First-principles data

TaMo<sub>5</sub>Ir<sub>6</sub> [Pmm2] by vdW-DF2 (remark: doubtful: it includes the strain energy of another functional's geometry) => energy of mixing from MoIr and TaIr in the Pmma structure -7.814 meV/atom
Ta<sub>2</sub>MoIr<sub>3</sub> [Pmc2<sub>1</sub>] by MS1 (remark: doubtful: it includes the strain energy of another functional's geometry) => energy of mixing from MoIr and TaIr in the Pmma structure -24.12 meV/atom